{"compound": "WNaAsO6", "space_group": "P312", "system": "ion: Na, by: vacancy", "method": "the learned potential PET-MAD (on structures that it relaxed and DFT didn't)", "E_m for Na vacancy migration (ML potential) [eV]": 1.09, "ML-potential V_Na diffusion barrier E_mig for transport in all three directions [eV]": 2.00}
{"compound": "t-sodium thioantimonate", "system": "ion: Na, by: vacancy, directions: 1", "method": "a learned potential (on structures that it relaxed and DFT didn't)", "E_m for Na vacancy migration (ML potential) [eV]": 0.06}